DFT results

Sn2CuAg5 in Pmm2
functional: r2SCAN+rVV10
mean density of states in a window of roughly ±0.2 eV centred on EF: 0.283 states/eV per atom

NiAs-type SnIr
functional: DFT (PBE)
mean density of states in a window of roughly ±0.2 eV centred on EF: 0.416 states/eV per atom
Fermi-surface average of vF: 7.179 10⁵ m/s

Pb2Na3 in C2/m, +4.5% shear strain between [001] and [010]
functional: rVV10
remark: doubtful
mean density of states in a window of roughly ±0.2 eV centred on EF: 0.313 states/eV per atom

FeCo in Pm-3m, -1% uniaxial strain along [111]
functional: rSCAN
mean density of states in a window of roughly ±0.2 eV centred on EF: 0.383 states/eV per atom
Fermi-surface average of vF: 5.502 10⁵ m/s
spin polarization around the Fermi energy: -28.20 %
maximum site-projected spin moment: 3.035 μB
energy difference ΔE with respect to the unstrained lattice: 1.161 meV/atom
longitudinal stress in uniaxial tension (+) or compression (−): -3.486 GPa
experimental value: unstrained FeCo (Pm-3m): ordered moment = 2.9 μB (for Fe)

Mo2W2ZrHf in Imm2, at 3 GPa
functional: rev-vdW-DF2
mean density of states in a window of roughly ±0.2 eV centred on EF: 0.484 states/eV per atom

Ni3Co3Mn2 in P-4m2
functional: revTPSS
mean density of states in a window of roughly ±0.2 eV centred on EF: 1.273 states/eV per atom
spin polarization around the Fermi energy: -3.67 %
maximum site-projected spin moment: 3.122 μB

cubic perovskite TiCdO3 in Pm-3m
functional: DFT-LDA
remark: doubtful
mean density of states in a window of roughly ±0.2 eV centred on EF: 0.028 states/eV per atom

Pb3Ge2Si in P3m1, at 0.5 GPa
functional: WC
mean density of states in a window of roughly ±0.2 eV centred on EF: 0.156 states/eV per atom